Calculations on O⁻ formation from gaseous RuOBr₂ by electron-induced ion-pair dissociation, leaving RuBr₂⁺ with B2GP-PLYP-D3(BJ)//ωB97X-D3(BJ) (remark: not checked against measurements; a ground state's spin is unsure) yield a thermodynamic energy threshold E_thr at 0 K of 12.67 eV.
With B2GP-PLYP-D3(BJ)//ωB97X-D3(BJ), we obtain for the gas-phase dissociative ionization e⁻ + SnEtCl → SnCl + C2H5⁺ + 2 e⁻ (remark: not checked against measurements) a thermodynamic energy threshold E_thr at 0 K of 10.24 eV.
Calculations on the gas-phase ion-pair formation e⁻ + SH(NEt2) → SH⁻ + NEt2⁺ (rearranged) + e⁻ with CCSD(T)//ωB97X-D3(BJ) (remark: not checked against measurements) yield a thermodynamic energy threshold E_thr at 0 K of 5.37 eV.
Calculations on the gas-phase dissociative electron attachment e⁻ + BMe(NH3) → B(NH3) + CH3⁻ with PBE0-D3(BJ)//ωB97X-D3(BJ) (remark: not checked against measurements) yield a thermodynamic energy threshold E_thr at 0 K of 3.74 eV.
With r²SCAN-D4//ωB97X-D3(BJ), we obtain for the gas-phase dissociative electron attachment e⁻ + B(SiMe3)Cl2 → B(SiMe3)Cl + Cl⁻ (remark: not checked against measurements) a thermodynamic energy threshold E_thr at 0 K of 1.42 eV.
Calculations on the gas-phase dissociative electron attachment e⁻ + PH2Me → PHMe + H⁻ with PBE0-D3(BJ)//ωB97X-D3(BJ) (remark: not checked against measurements) yield a thermodynamic energy threshold E_thr at 0 K of 2.70 eV.
With r²SCAN-D4//ωB97X-D3(BJ), we obtain for the gas-phase dissociative electron attachment e⁻ + BaMe2 → BaMe + CH3⁻ (remark: not checked against measurements) a thermodynamic energy threshold E_thr at 0 K of 2.03 eV.
With B2GP-PLYP-D3(BJ)//ωB97X-D3(BJ), we obtain for the gas-phase ion-pair formation e⁻ + MgBr(OH) → MgBr⁺ + OH⁻ + e⁻ (remark: not checked against measurements) a thermodynamic energy threshold E_thr at 0 K of 10.47 eV.
Calculations on the gas-phase dissociative electron attachment e⁻ + SiCl(OEt) → SiCl + OEt⁻ with CCSD(T)//ωB97X-D3(BJ) (remark: not checked against measurements) yield a thermodynamic energy threshold E_thr at 0 K of 3.19 eV.
With B2GP-PLYP-D3(BJ)//ωB97X-D3(BJ), we obtain for the gas-phase dissociative electron attachment e⁻ + Ti(OMe)3 → Ti(OMe)2 + OCH3⁻ (remark: not checked against measurements) a thermodynamic energy threshold E_thr at 0 K of 3.15 eV.
With r²SCAN-D4//ωB97X-D3(BJ), we obtain for gas-phase negative ion formation via e⁻ + SF₅Br → SF₅⁻ + Br (remark: not checked against measurements) a thermodynamic energy threshold E_thr at 0 K of -2.09 eV.
Calculations on H⁻ formation from gaseous SbH₂(NH₂) by electron-induced ion-pair dissociation, leaving SbH(NH₂)⁺ with r²SCAN-D4//ωB97X-D3(BJ) (remark: not checked against measurements) yield a thermodynamic energy threshold E_thr at 0 K of 9.25 eV.
With CCSD(T)//ωB97X-D3(BJ), we obtain for the gas-phase dissociative electron attachment e⁻ + SiH3CH2SiH2Me → SiH3CH2SiH2⁻ + CH3 (parent molecule: 1,3-disilabutane) (remark: not checked against measurements) a thermodynamic energy threshold E_thr at 0 K of 2.33 eV.
Calculations on gas-phase negative ion formation via e⁻ + SiHFBr₂ → SiHBr₂⁻ + F with B2GP-PLYP-D3(BJ)//ωB97X-D3(BJ) (remark: not checked against measurements) yield a thermodynamic energy threshold E_thr at 0 K of 3.96 eV.
With ωB97M-V//ωB97X-D3(BJ), we obtain for the NH₂⁺ + SiF(NH₂)₂ + 2e⁻ fragmentation channel of gas-phase SiF(NH₂)₃ under electron impact (remark: not checked against measurements) a thermodynamic energy threshold E_thr at 0 K of 16.08 eV.
Calculations on dissociative electron ionization of gaseous GaH₃(AsH₃) to GaH₃⁺ (as an ion–neutral complex), AsH₃ and 2 electrons with PBE0-D3(BJ)//ωB97X-D3(BJ) (remark: not checked against measurements) yield a thermodynamic energy threshold E_thr at 0 K of 10.52 eV.
Calculations on CH₃CHCl⁺ formation from gas-phase C₂H₅Cl (e⁻ + C₂H₅Cl → CH₃CHCl⁺ + H + 2e⁻) (parent molecule: chloroethane) with B2GP-PLYP-D3(BJ)//ωB97X-D3(BJ) (remark: this method's mean absolute error is over its lab check's limit) yield a thermodynamic energy threshold E_thr at 0 K of 11.84 eV.
With B2GP-PLYP-D3(BJ)//ωB97X-D3(BJ), we obtain for the gas-phase dissociative electron attachment e⁻ + InMe(acac) → InMe⁻ + acac (acac: acetylacetonato) (remark: not checked against measurements) a thermodynamic energy threshold E_thr at 0 K of 2.37 eV.
Calculations on the gas-phase dissociative electron attachment e⁻ + SiF3(dmp) → SiF2(dmp) + F⁻ (dmp: 3-dimethylaminopropyl) with r²SCAN-D4//ωB97X-D3(BJ) (remark: not checked against measurements) yield a thermodynamic energy threshold E_thr at 0 K of 3.39 eV.
With ωB97M-V//ωB97X-D3(BJ), we obtain for the gas-phase dissociative electron attachment e⁻ + Zr(NHMe)4 → Zr(NHMe)3⁻ + NHMe (remark: not checked against measurements) a thermodynamic energy threshold E_thr at 0 K of 3.84 eV.
Calculations on the gas-phase dissociative electron attachment e⁻ + GaH2(OtBu) → GaH2⁻ + OtBu with ωB97M-V//ωB97X-D3(BJ) (remark: not checked against measurements) yield a thermodynamic energy threshold E_thr at 0 K of 2.85 eV.
With PBE0-D3(BJ)//ωB97X-D3(BJ), we obtain for the gas-phase dissociative electron attachment e⁻ + Sn(iPr) → Sn + iPr⁻ (remark: not checked against measurements; an atom's spin-orbit lowering may be too small) a thermodynamic energy threshold E_thr at 0 K of 2.20 eV.
Calculations on S⁻ formation from gaseous WSF₂ by electron-induced ion-pair dissociation, leaving WF₂⁺ with r²SCAN-D4//ωB97X-D3(BJ) (remark: not checked against measurements) yield a thermodynamic energy threshold E_thr at 0 K of 11.87 eV.
Calculations on Br⁻ formation from gaseous CrOBr by electron-induced ion-pair dissociation, leaving CrO⁺ with PBE0-D3(BJ)//ωB97X-D3(BJ) (remark: not checked against measurements) yield a thermodynamic energy threshold E_thr at 0 K of 8.62 eV.
With PBE0-D3(BJ)//ωB97X-D3(BJ), we obtain for gas-phase negative ion formation via e⁻ + SnF₃ → SnF₂⁻ + F (remark: not checked against measurements) a thermodynamic energy threshold E_thr at 0 K of 1.44 eV.
With B2GP-PLYP-D3(BJ)//ωB97X-D3(BJ), we obtain for the gas-phase dissociative ionization e⁻ + Si(GeH3)(OMe)3 → Si(OMe)3 + GeH3⁺ + 2 e⁻ (remark: not checked against measurements) a thermodynamic energy threshold E_thr at 0 K of 11.23 eV.
Calculations on the gas-phase dissociative electron attachment e⁻ + ZnEt2(OMe2) → ZnEt(OMe2) + C2H5⁻ with r²SCAN-D4//ωB97X-D3(BJ) (remark: not checked against measurements) yield a thermodynamic energy threshold E_thr at 0 K of 3.08 eV.
Calculations on the gas-phase dissociative electron attachment e⁻ + GeFBr → GeBr⁻ + F with CCSD(T)//ωB97X-D3(BJ) (remark: not checked against measurements) yield a thermodynamic energy threshold E_thr at 0 K of 3.98 eV.
Calculations on O⁻ formation from gaseous O₃ by electron-induced ion-pair dissociation, leaving O₂⁺ (parent molecule: ozone) with PBE0-D3(BJ)//ωB97X-D3(BJ) (remark: not checked against measurements) yield a thermodynamic energy threshold E_thr at 0 K of 11.72 eV.
Calculations on the gas-phase dissociative electron attachment e⁻ + isoprene → CH2CHC(CH2)2⁻ + H (parent molecule: 2-methyl-1,3-butadiene) with ωB97M-V//ωB97X-D3(BJ) (remark: not checked against measurements) yield a thermodynamic energy threshold E_thr at 0 K of 3.16 eV.
With PBE0-D3(BJ)//ωB97X-D3(BJ), we obtain for the gas-phase dissociative electron attachment e⁻ + SiHMe3 → SiHMe2 + CH3⁻ (remark: not checked against measurements) a thermodynamic energy threshold E_thr at 0 K of 3.81 eV.
With r²SCAN-D4//ωB97X-D3(BJ), we obtain for gas-phase negative ion formation via e⁻ + HfCl₃(NH₂) → HfCl₂(NH₂)⁻ + Cl (remark: not checked against measurements) a thermodynamic energy threshold E_thr at 0 K of 4.53 eV.